Calculated properties

r²SCAN+D3(BJ) predicts that monoclinic Zr<sub>3</sub>SSe<sub>5</sub> [No. 8] has a harmonic mean of the directional hole effective masses of 0.583 mₑ.
r²SCAN+rVV10+SOC gives tetragonal HgFr<sub>2</sub>F<sub>2</sub>Cl<sub>2</sub> [No. 139] a harmonic mean of the directional hole effective masses of 1.990 mₑ.
DFT-LDA predicts that InGa3AlP5 [Cm] has a harmonic mean of the directional hole effective masses of 0.225 mₑ.
r²SCAN predicts that orthorhombic Cd<sub>3</sub>ZnBe<sub>4</sub>S<sub>2</sub>Te<sub>6</sub> [No. 42] has a harmonic mean of the directional hole effective masses of 0.320 mₑ and a ΔH<sub>mix</sub> relative to Be<sub>2</sub>Cd<sub>2</sub>STe<sub>3</sub> (Pmm2) and Be<sub>2</sub>Zn<sub>2</sub>STe<sub>3</sub> (Pmm2) of 2.845 meV atom⁻¹.
optB88-vdW predicts that monoclinic Bi<sub>2</sub>Cs<sub>4</sub>O<sub>5</sub> [No. 8] (remark: doubtful) has a harmonic mean of the directional hole effective masses of 4.535 mₑ.
vdW-DF2 gives triclinic In<sub>3</sub>Hg<sub>2</sub>Li<sub>3</sub>Se<sub>3</sub>S<sub>5</sub> [No. 1] a harmonic mean of the directional hole effective masses of 0.461 mₑ and a ΔH<sub>mix</sub> relative to Li<sub>3</sub>Hg<sub>2</sub>In<sub>3</sub>Se<sub>8</sub> (P-4) and Li<sub>3</sub>Hg<sub>2</sub>In<sub>3</sub>S<sub>8</sub> (P-4) of 4.746 meV atom⁻¹.
TM predicts that monoclinic Ag<sub>3</sub>K<sub>2</sub>RbC<sub>6</sub> [No. 12] (remark: doubtful) has a harmonic mean of the directional hole effective masses of 1.390 mₑ.
r²SCAN gives monoclinic BiSr<sub>4</sub>Cs<sub>2</sub>SbO<sub>10</sub> [No. 12] (remark: doubtful) a harmonic mean of the directional hole effective masses of 2.837 mₑ.
r²SCAN predicts that monoclinic ordered Al<sub>1.5</sub>In<sub>0.5</sub>O<sub>3</sub> [No. 12] has a harmonic mean of the directional hole effective masses of 2.214 mₑ.
r²SCAN gives tetragonal CdAcPO [No. 129] a harmonic mean of the directional hole effective masses of 0.384 mₑ.
r²SCAN gives tetragonal Zn<sub>2</sub>Hg<sub>2</sub>CdTe<sub>5</sub> [No. 119] a harmonic mean of the directional hole effective masses of 0.125 mₑ.
r²SCAN+rVV10+SOC predicts that trigonal CdPb<sub>5</sub>S<sub>6</sub> [No. 164] has a harmonic mean of the directional hole effective masses of 0.160 mₑ.
GGA-PBEsol gives Rb2K2HClBr2 [P2/m] (remark: doubtful) a harmonic mean of the directional hole effective masses of 3.652 mₑ.
GGA-PBEsol gives trigonal RhSrO<sub>6</sub>At [No. 149] (remark: doubtful) a harmonic mean of the directional hole effective masses of 1.377 mₑ.
GGA-PBEsol gives monoclinic Zn<sub>3</sub>SiGe<sub>2</sub>P<sub>6</sub> [No. 5] a harmonic mean of the directional hole effective masses of 0.193 mₑ, an arithmetic mean of the Voigt and Reuss shear moduli of 51.62 GPa, an isotropic Young's modulus in the Voigt–Reuss–Hill (VRH) scheme of 129.2 GPa, an ω<sub>max</sub>(Γ) of the simulation cell of 467.7 1/cm, a ΔH<sub>mix</sub> relative to ZnGeP<sub>2</sub> (P-4m2) and ZnSiP<sub>2</sub> (P-4m2) of -0.470 meV atom⁻¹ and a polycrystalline Poisson's ratio ν (Hill average) of 0.252.
GAM predicts that a sheet of GaAlSe3 [C2/m] (1 layer) has a harmonic mean of the directional hole effective masses of 3.026 mₑ.